First-principles data

[transition-state theory on rev-vdW-DF2//r2SCAN+rVV10] amorphous Si3N4 substrate (NH2 density 4.3/nm², NH density 4.3/nm²) after HCl-eliminating chemisorption of the MoCl5 precursor on N-H* to give N-MoCl4*, H2 adsorbed, 1.16 nm² cell (remark: not checked against measurements; one patch of a glass that a learned potential made; the precursor's own reaction is doubtful; the slab has a lower form): log10 of the rate constant of molecular desorption in s⁻¹ (150 °C) = 12.7, log10 of the rate constant of molecular desorption in s⁻¹ (250 °C) = 12.7, log10 of the rate constant of molecular desorption in s⁻¹ (350 °C) = 12.6, log10 of the rate constant of molecular desorption in s⁻¹ (450 °C) = 12.6
[r2SCAN meta-GGA] low-density amorphous InGaZnO4 (5.24 g/cm³), In atom (bonded to 5 O; 2.91 Å from the defect) at an O vacancy holding two H (charge 0; as two H on metals; the missing O was bonded to 2 In and 1 Ga; nearest metals Ga at 1.8 Å, In at 2.3 Å, In at 2.4 Å, Ga at 3.2 Å and Ga at 3.4 Å) (remark: not checked against measurements; a learned potential made the glass; with the core hole its sign may differ): initial-state In 1s binding-energy shift (relative to its element's mean in the defect-free film) = -0.01 eV, initial-state In 1s binding-energy shift (relative to the same atom without the defect) = 0.03 eV
[RPBE//rev-vdW-DF2] CH3CH(CH2)CH3* → CH3CH(CH2)CH2* + H* on Al/Ir-terminated IrAl(110) (remark: not checked against measurements): reaction energy (each species adsorbed separately) = -0.10 eV
[r2SCAN + Boltzmann transport] CaAg2Ge2 (I4/mmm) (remark: this method missed its lab check): electron mean free path at 295 K, as ρλ over the phonon-limited resistivity (along a) = 13.3 nm, electron mean free path at 295 K, as ρλ over the phonon-limited resistivity (along c) = 14.3 nm, current-weighted electron mean free path at 295 K (along a) = 14.1 nm, current-weighted electron mean free path at 295 K (along c) = 14.4 nm
[optB88-vdW//rev-vdW-DF2] CpH adsorbed on Si-terminated TaSi2(10-12) (remark: the same calculation in rev-vdW-DF2 missed its lab check on binding energies): harmonic free energy of adsorption at 10 Pa (200 °C) = 0.18 eV, harmonic free energy of adsorption at 10 Pa (300 °C) = 0.47 eV, harmonic free energy of adsorption at 10 Pa (400 °C) = 0.75 eV
[PBEsol ΔSCF on r2SCAN+rVV10 geometries] clean α-Al2O3(0001) surface, surface Al atom (bonded to 3 O, and to O of the adsorbate; 0.3 Å above the adsorbate-free surface's top heavy atom; one of 3 alike) beside intact adsorbed Ti(OiPr)4, coverage 0.73 per nm² (remark: its lab check passed, but had no case like this; its calibration, in a metal, may not carry over): core-level Al 2p3/2 binding energy (from the vacuum level of the adsorbate-free surface, calibrated to one measured line) = 78.27 eV
[vdW-DF2] BCl3 adsorbed at the bare (110) facet of NiAl, coverage 1.08 per nm², intact (remark: the same calculation in r2SCAN+rVV10 missed its lab check): adsorption energy (negative if bound) = 0.01 eV
[r2SCAN + T-matrix and Boltzmann transport] monoclinic HfO2 (P21/c), C on O's site, threefold O site, charge +4, C relaxed off the site, like an interstitial beside a vacancy, no free-carrier scattering, 1e20 defects/cm³ (remark: this method missed its lab check on dopants that give free carriers; the host's anharmonic force constants fit less well than usual): mean phonon-defect scattering rate from the mass change alone (1.5 THz) = 0.00061 ns⁻¹, mean phonon-defect scattering rate from the mass change alone (2 THz) = 0.0018 ns⁻¹, mean phonon-defect scattering rate from the mass change alone (3 THz) = 0.0091 ns⁻¹, mean phonon-defect scattering rate from the mass change alone (4 THz) = 0.058 ns⁻¹, mean phonon-defect scattering rate from the mass change alone (6 THz) = 1.0 ns⁻¹, mean phonon-defect scattering rate from the mass change alone (8 THz) = 15 ns⁻¹
[r2SCAN+rVV10] ScF3(100) (5-fold-coordinated site), ligand transfer F* + Si(CH3)4 → CH3* + SiF(CH3)3, which hands CH3 to a top Sc atom (originally bonded to 5 F), 1.62 nm² cell (remark: the product has a lower form): length of the new C-Sc bond in the product = 2.17 Å
[optB88-vdW//rev-vdW-DF2] Al(CH3)2* → Al(CH3)* + CH3* on Ru(10-11) (remark: the same calculation in rev-vdW-DF2 missed its lab check): activation barrier from the adsorbed reactant = 0.02 eV
[HSE06 hybrid DFT] an O vacancy in a stack of amorphous Al2O3 between Ru(0001) electrodes, 7.5 Å from the electrode's outer plane at interface 2, in the amorphous Al2O3, at a site bonded to 3 Al, 10.5×10¹³ per cm² (remark: one site in one model; run without spin): number of Bader electrons that the electrode gains from the defect = 1.43, shortest distance across the vacancy, Al-Al = 3.50 Å
[r2SCAN+rVV10] otherwise Cl-covered Si(001)-2×1, reaction B2H6(g) → BH3* + BH3(g) (dissociative adsorption) at the two atoms of one dimer (bare Si and bare Si), 2.36 nm² cell (remark: the saddle covers only part of the step): zero-point correction to the activation barrier (from the adsorbed state) = -0.06 eV, zero-point correction to the transition-state energy (relative to the separated reactants) = -0.03 eV
[r2SCAN+rVV10] La-doped wurtzite AlN with La on 8.33% of cation sites, (0001) film at 0% biaxial strain, one quasi-random Al44La4N48 cell, single domain (remark: not checked against measurements): piezoelectric constant e33 = 1.50 C/m², piezoelectric constant e31 = -0.59 C/m², piezoelectric constant e15 = -0.44 C/m², piezoelectric constant e31,f of a clamped film = -1.07 C/m²
[DFT (PBEsol)] layered perovskite Sr3Ti2O7 (Ruddlesden-Popper) with 2 La in place of Sr and 2 Sc in place of Ti for every 2 formula units, lowest arrangement found, stress-free, space group P-1, the ideal Ruddlesden-Popper cell's axes a ≤ b (remark: the same calculation in PBEsol on the r2SCAN+rVV10 structure missed its lab check): optical permittivity along a = 4.96, optical permittivity along b = 5.02, optical permittivity along c = 4.95
[r2SCAN+rVV10] parallel bilayer of HfSe2 with its upper layer shifted 1/6 of the cell's long diagonal from AbC CaB stacking, sites lettered from the bottom, anions in capitals, AbC AbC is at 1/3 (remark: not checked against measurements): energy relative to AbC AbC stacking = 52.71 meV per unit cell, interlayer spacing between the facing atomic planes = 3.484 Å
[transition-state theory on optB88-vdW//r2SCAN+rVV10] dehydrated amorphous SiO2 with 1.4 free OH groups per nm² and strained, exposed Si atoms, reaction PH2(tBu) → PH(tBu)* + H* (opening one of the surface's Si-O bonds; PH2(tBu) = (tert-butyl)phosphine), 1.45 nm² cell, gas at 10 Pa (remark: r2SCAN+rVV10 missed its lab check on sticking probabilities; one patch of a glass that a learned potential made; the slab has a lower form; with estimated vibrations): log10 of the rate constant of the reaction from the adsorbed state in s⁻¹ (250 °C) = 0.7
[r2SCAN+rVV10] bare TiO2-terminated tetragonal SrTiO3(001), etch step *OH + *OH → *O + H2O(g) (H2O forming from OH and a neighbouring OH; once the site has reacted with 2 HF), 1.21 nm² cell (remark: not checked against measurements): desorption energy of the gaseous product = 0.54 eV
[r2SCAN on r2SCAN+rVV10 geometries] hydroxyl-terminated bixbyite In2O3(111) with 3.4 bridging OH groups per square nanometer, Mo atom (in ClMoO2; bonded to 2 O and Cl, and to O of the surface) of the adsorbed product of the step O-H* + MoO2Cl2 → O-MoO2Cl* + HCl, coverage 0.56 per nm² (remark: the product may have lower forms): Bader charge of Mo (ground state) = 2.56 e
[r2SCAN meta-GGA] zincblende Si0.5Ge0.5 (F-43m), silicon-site vacancy paired with an interstitial fluorine atom (V_{Si}–F_{i}), an ordered alloy, net spin 2 μB at charge -1 and 1 μB at charge -2 (remark: the same atoms are lower as another defect; the spin is unsure; one charge would lose its carrier to a band; from an extrapolated curve; such barriers missed their lab check, and real ones can be far lower): classical capture barrier from the configuration-coordinate curves (hole capture at charge -2) = 1.20 eV
[ωB97M-V//ωB97X-D3(BJ)] gaseous Cu(OtBu), name: (tert-butoxo)copper: O 2p share of the orbital emptied by vertical ionization = 70 %, Cu 3d share of the orbital emptied by vertical ionization = 12 %, C 2p share of the orbital emptied by vertical ionization = 11 %, root-mean-square radius of the orbital emptied by vertical ionization = 1.4 Å
[optB88-vdW//r2SCAN+rVV10] bare TiN(100) slab, reaction [C2H3O2]* + MoO2Cl2 → Cl* + [C2H3O2]MoO2Cl* at a full inhibitor layer of acetic acid (bound by AcOH → C2H3O2* + ½ H2; 5.6 per nm²), 1.78 nm² cell (remark: not checked against measurements; from a constrained structure, not a true saddle): transition-state energy (relative to the separated reactants) = 0.29 eV
[HSE06 hybrid DFT] HfSiO4 (I41/amd), Al on Si's site (remark: the host's gap may be too narrow; not checked against measurements): transition level above valence band (0/-1) = 0.69 eV, transition level below conduction band (0/-1) = 6.52 eV
[r2SCAN meta-GGA] polar orthorhombic (Pca21) HfO2 with Ti on 6.25% of the cation sites, (001) film at -2% biaxial strain, one quasi-random Hf30Ti2O64 cell, uniform polarization reversal with the polar and spacer layers swapping roles (remark: not checked against measurements): switching barrier = 89.0 meV per formula unit, energy of the reversed state relative to the start, with the dopants left in place = 0.0 meV per formula unit, spontaneous polarization (half the charge switched along c) = 59.4 μC/cm²
[LDA on r2SCAN+rVV10 geometries] T-phase (P42/nmc) Hf0.5Zr0.5O2 (100) film with 8 layers of metal ions and vacuum on both sides, indexed on a 3.6 × 3.6 × 5.2 Å cell, Hf and Zr in alternate planes, with 1 H2O taken up on each face per 37 Å² cell (remark: the same calculation in r2SCAN+rVV10 missed its lab check; it may have no barrier to the lower form; rough, as the bare film leaves this phase; only metastable): energy change from the bare film (per H2O taken up, negative if favorable) = -1.704 eV